When an Y<sub>Hf</sub>-F<sub>O</sub> pair in monoclinic hafnium oxide is calculated with HSE06 hybrid DFT, the (0/1+) donor level above the valence band is 0.23 eV, the (0/1+) donor level below the conduction band is 5.45 eV, the (1-/0) acceptor level above the valence band is 5.64 eV and the (1-/0) acceptor level below the conduction band is 0.05 eV.
When the (301) CoPd<sub>8</sub> surface [#139] (outermost layer CoPd<sub>8</sub>, subsurface CoPd<sub>8</sub>) is calculated with r2SCAN meta-GGA, the direction-averaged surface stress (tensile positive) is 2.2 N/m.
When Mg on Sc's site in FrSc(SeO4)2 [P-3] is calculated with r²SCAN with HSE06 band edges (remark: further charges may be stable), the zero-phonon line (ZPL) for electron capture at q = 0 is 4.20 eV, the relaxation energy for electron capture in charge state 0 is 1.47 eV, the mean energy of the phonons coupled to electron capture by a center of charge 0 is 57 meV, the lower-bound Huang-Rhys factor for capture of an electron by the defect with charge 0 is 25.8, the classical electron capture barrier ΔE<sub>b</sub> (initial charge 0) is 1.27 eV and the PL peak position for radiative electron capture by the 0 charge state is 2.73 eV.
We ran r2SCAN meta-GGA on a configurationally random alloy of ZnGa<sub>1.5</sub>Rh<sub>0.5</sub>O<sub>4</sub> [#227] and found that its E<sub>form</sub> is -1.80 eV/atom.
We ran r²SCAN+rVV10 with HSE06 band edges on As on S's site in BaS3 [P-421m] (site 2c at 0 0.5 0.21, in the growth that favours it most) and found that its defect formation energy ΔH<sub>D</sub>,q (q = +1, E<sub>F</sub> = E<sub>V</sub>) is 0.69 eV, its defect formation energy ΔH<sub>D</sub>,q (q = 0, E<sub>F</sub> = E<sub>V</sub>) is 1.12 eV and its defect formation energy ΔH<sub>D</sub>,q (q = -1, E<sub>F</sub> = E<sub>V</sub>) is 2.40 eV.
We ran r²SCAN+rVV10 on the (10-14) surface of SbSiTe3 [R-3] (ending in Te over Te, Sb and Si, from the bulk band edges) and found that its conduction band minimum below the vacuum level is 4.11 eV.
When the (010) low clinoenstatite magnesium metasilicate surface (outermost layer half a plane of O, subsurface MgO) is calculated with r2SCAN meta-GGA, the E − E<sub>VBM</sub> of occupied surface states is 0.55 eV, the unoccupied surface-state position below the conduction band edge is 0.29 eV and the direction-averaged surface stress (tensile positive) is 0.9 N/m.
When Al vacancy in calcium ferrite-type MgAl2O4 [Pnma] (site 4c at 0.06 0.25 0.38) is calculated with HSE06 hybrid DFT (remark: further charges may be stable), the (1-/1+) transition level above the valence band is 1.34 eV, the (1-/1+) transition level below the conduction band is 5.79 eV, the (2-/1-) double acceptor level above the valence band is 1.40 eV, the (2-/1-) double acceptor level below the conduction band is 5.73 eV, the (3-/2-) triple acceptor level above the valence band is 1.97 eV and the (3-/2-) triple acceptor level below the conduction band is 5.16 eV.
When a neutral As vacancy in CuSbAs2 [I-42d] (As-rich) is calculated with r²SCAN+rVV10, the E<sub>f</sub> is 0.42 eV.
We ran r²SCAN+rVV10 with HSE06 band edges on the point defect V<sub>Sb</sub> in tetradymite-type Sb<sub>2</sub>Te<sub>2</sub>Se (in the growth that favours it most) and found that its midgap formation energy is -0.02 eV.
We ran HSE06 hybrid DFT on the (111) Cu<sub>2</sub>CdGeSe<sub>2</sub>S<sub>2</sub> surface [#42] (outermost layer half a plane of Cd, subsurface S, from the bulk band edges) and found that its conduction band minimum below the vacuum level is 4.60 eV.
We ran HSE06 hybrid DFT on Zr hopping between interstitial positions in wurtzite beryllium oxide [#186] (q=+4) (remark: In r2SCAN a form with the displaced host atom further from the guest, or the host further rearranged, lies up to 0.1 eV below the lowest compact form) and found that its 3D migration barrier is 1.98 eV.